Simulation summary

At the r²SCAN+rVV10 level, Na2Pd5AlI2Br2 (No. 139) shows a formation energy from the elements of -0.86 eV per atom. At the r²SCANh level, Tl2Cu7Mg16Al7Se32 (No. 38) shows a formation energy from the elements of -1.10 eV per atom. At the DFT (r2SCAN) level, NaSr15Ir8Ta8O48 (No. 82) shows a formation energy from the elements of -2.64 eV per atom. According to r²SCAN+D4, Pt5Te7 (No. 156) has a formation energy from the elements of -0.33 eV per atom. At the DFT (PBEsol) level, Y17Zr20N40 (No. 166) shows a formation energy from the elements of -1.81 eV per atom. According to r²SCAN+rVV10, In7SnCAs7S32 (No. 1) has a formation energy from the elements of -0.26 eV per atom. According to DFT (r2SCAN), johachidolite (CaAlB3O7) has a formation energy from the elements of -2.96 eV per atom. At the DFT (r2SCAN) level, Mn2Bi (No. 63) shows a formation energy from the elements of 0.10 eV per atom. At the hybrid DFT (HSE06) level, LaBi11AuTa3O28 (No. 1) shows a formation energy from the elements of -1.60 eV per atom. At the DFT (r2SCAN) level, LaSc(BO3)2 (No. 148) shows a formation energy from the elements of -3.30 eV per atom. According to r²SCAN+rVV10, RbZn4As3 (No. 123) has a formation energy from the elements of -0.38 eV per atom. At the r²SCAN+U level, Ti3GeO8 (P-4m2) shows a formation energy from the elements of -2.92 eV per atom. At the r²SCAN+rVV10 level, Cs4ZnSe3 (No. 198) shows a formation energy from the elements of -1.26 eV per atom. At the DFT (r2SCAN) level, Sc3Sn (No. 194) shows a formation energy from the elements of -0.51 eV per atom. According to r²SCAN+rVV10, Na3VSe4 (I-42m) has a formation energy from the elements of -1.00 eV per atom. At the DFT (r2SCAN) level, PdPtCdPb (No. 63) shows a formation energy from the elements of -0.29 eV per atom.